Calculated properties

SrZrO3 (Imma) (+1.2% shear strain between [010] and [001]) was studied in rigid-ion Morse (force field), where its strain-induced change in total energy equals 0.441 meV/atom and its shear component of the stress tensor equals 0.834 GPa.
orthorhombic HfO6Sr2Ti (Pmm2) (+2% uniaxial strain along [010], other dimensions held) was studied in SevenNet-l3i5+D3(BJ) (machine-learned potential), where its strain-induced change in total energy equals 4.839 meV/atom and its applied uniaxial stress (σ > 0 for tension) equals 5.757 GPa.
Within DFT (r2SCAN), orthorhombic AlAs2Ga6InSb6 (Imm2) (-2.4% uniaxial strain along [010], other dimensions held) is found to have a strain-induced change in total energy of 5.319 meV/atom and an applied uniaxial stress (σ > 0 for tension) of -2.612 GPa.
LaRe3Si2 (P6/mmm) (+1% biaxial strain in the (0001) plane) was studied in DFT-PBEsol (remark: doubtful), where its strain-induced change in total energy equals 3.261 meV/atom.
tetragonal Ca2N2Zn (I4/mmm) (+2.4% uniaxial strain along [110], other dimensions held) was studied in optB88-vdW, where its strain-induced change in total energy equals 4.037 meV/atom and its applied uniaxial stress (σ > 0 for tension) equals 3.289 GPa.
anti-CdCl2-type Cs2O (R-3m) (+1.2% biaxial strain in the (0001) plane) was studied in DFT (LDA), where its strain-induced change in total energy equals 1.002 meV/atom and its average in-plane stress (tensile positive) equals 0.432 GPa.
Within PET-OMat-S (machine-learned potential), β-tridymite O2Si (+1.5% shear strain between [1-100] and [11-20]) is found to have a strain-induced change in total energy of 0.619 meV/atom and a shear component of the stress tensor of 0.761 GPa.
Within DFT (r2SCAN), monoclinic Cu2In2S3Se (C2) (+1% uniaxial strain along [010]) is found to have a strain-induced change in total energy of 0.298 meV/atom and an applied uniaxial stress (σ > 0 for tension) of 0.441 GPa.
Within MACE-MPA-0 (machine-learned potential), tetragonal GaIn3Te4 (I422) (-2.4% uniaxial strain along [001]) is found to have a strain-induced change in total energy of 2.778 meV/atom and an applied uniaxial stress (σ > 0 for tension) of -1.144 GPa.
cubic In3N4Sc (Pm-3m) (-4.5% biaxial strain in the (001) plane) was studied in MACE-MPA-0+D3(BJ) (machine-learned potential), where its strain-induced change in total energy equals 62.60 meV/atom and its average in-plane stress (tensile positive) equals -19.84 GPa.
orthorhombic Ge4Si (Imma) (-3% biaxial strain in the (001) plane) was studied in Tersoff (force field), where its strain-induced change in total energy equals 19.86 meV/atom and its average in-plane stress (tensile positive) equals -4.931 GPa.
rhombohedral GaInO3 (R32) (+1% biaxial strain in the (0001) plane, other dimensions held) was studied in PET-OMat-S (machine-learned potential), where its strain-induced change in total energy equals 3.098 meV/atom and its average in-plane stress (tensile positive) equals 4.120 GPa.
Within DFT (LDA), Ge2As2Te5 (P-3m1) (+1.2% biaxial strain in the (0001) plane) is found to have a strain-induced change in total energy of 2.193 meV/atom and an average in-plane stress (tensile positive) of 1.154 GPa.
Within DFT-PBEsol, orthorhombic AlAsInSb (Pmm2) (+2.4% uniaxial strain along [001]) is found to have a strain-induced change in total energy of 2.548 meV/atom and an applied uniaxial stress (σ > 0 for tension) of 1.236 GPa.
LiF2H (R-3m) (+2% biaxial strain in the (0001) plane, other dimensions held) was studied in SCAN, where its strain-induced change in total energy equals 1.017 meV/atom and its average in-plane stress (tensile positive) equals 1.943 GPa.
Within EAM (force field), orthorhombic CoFeNiPt (Pmmm) (+0.75% biaxial strain in the (001) plane) is found to have a strain-induced change in total energy of 0.437 meV/atom and an average in-plane stress (tensile positive) of 0.800 GPa.
Within PBE+D3(BJ), hexagonal SeTeW (P63mc) (-0.75% biaxial strain in the (0001) plane) is found to have a strain-induced change in total energy of 1.520 meV/atom and an average in-plane stress (tensile positive) of -1.501 GPa.
tetragonal CaGeLi2O4 (I-42m) (-1.5% biaxial strain in the (001) plane) was studied in DFT-PBEsol, where its strain-induced change in total energy equals 2.671 meV/atom and its average in-plane stress (tensile positive) equals -2.483 GPa.
Within PET-OMAD-S (machine-learned potential), tetragonal PbSe5Sn4 (I4/mmm) (+2.25% uniaxial strain along [100]) is found to have a strain-induced change in total energy of 1.511 meV/atom and an applied uniaxial stress (σ > 0 for tension) of 0.808 GPa.
Within PET-OMAD-S (machine-learned potential), tetragonal Al2AsP (P-4m2) (+3% shear strain between [100] and [001]) is found to have a strain-induced change in total energy of 3.151 meV/atom and a shear component of the stress tensor of 1.538 GPa.
t-O2Zr (-3.6% biaxial strain in the (001) plane, other dimensions held) was studied in rigid-ion Morse (force field) (remark: doubtful), where its strain-induced change in total energy equals 78.13 meV/atom and its average in-plane stress (tensile positive) equals -34.49 GPa.
orthorhombic HfN5Nb2Zr2 (Immm) (+2% biaxial strain in the (001) plane) was studied in PET-OMat-S (machine-learned potential), where its strain-induced change in total energy equals 11.97 meV/atom and its average in-plane stress (tensile positive) equals 8.185 GPa.
Within PET-OMat-S (machine-learned potential), orthorhombic Cd2SeTe (Pmn21) (+2.25% shear strain between [001] and [100]) is found to have a strain-induced change in total energy of 0.575 meV/atom and a shear component of the stress tensor of 0.256 GPa.
Within MACE-MPA-0 (machine-learned potential), orthorhombic CoFe2Ni (Pmmm) (+2% biaxial strain in the (100) plane) is found to have a strain-induced change in total energy of 7.601 meV/atom and an average in-plane stress (tensile positive) of 5.329 GPa.